First-principles data

TaSiC2 (space group No. 160), with the lattice vectors of TiSiC2 by DFT (PBEsol) -> Debye temperature (elastic) 490.2 K
NbRh (space group No. 123) by DFT (PBEsol) -> Debye temperature (elastic) 389.0 K
ScInN2 (space group No. 33) by PET-MAD-S 1.6+D3(BJ) (machine-learned potential) -> Debye temperature (elastic) 402.5 K
Cd6S5Se (space group No. 156) by DFT-LDA -> Debye temperature (elastic) 216.8 K
SnGeO4 (space group No. 65) by DFT (PBEsol) -> Debye temperature (elastic) 606.9 K
GeSi5 (space group P3m1) by DFT (PBEsol) -> Debye temperature (elastic) 551.7 K
Li2NiH4 (space group No. 139) by DFT (PBEsol) -> Debye temperature (elastic) 448.6 K
PbMnTe2 (space group No. 12) by MACE-MPA-0 (machine-learned potential) -> Debye temperature (elastic) 174.0 K
Li2Ag (space group No. 191) by DFT (PBEsol) -> Debye temperature (elastic) 251.0 K
Hg2SeTe (space group No. 160) by DFT (PBEsol) (remark: doubtful) -> Debye temperature (elastic) 131.8 K
In2PAs (space group No. 5) by PET-MAD-S 1.6 (machine-learned potential) -> Debye temperature (elastic) 252.8 K
MnMgOS (space group No. 8) by MACE-MPA-0 (machine-learned potential) -> Debye temperature (elastic) 336.7 K
MgZnSi2O6 (space group No. 146) by DFT-LDA -> Debye temperature (elastic) 787.1 K
KSnP (space group No. 186) by DFT (PBEsol) -> Debye temperature (elastic) 253.1 K
octalithium stannate (Li8SnO6) (space group No. 185) by DFT (PBEsol) -> Debye temperature (elastic) 582.0 K
InGaAlN3 (space group No. 156) by DFT (PBEsol) -> Debye temperature (elastic) 546.8 K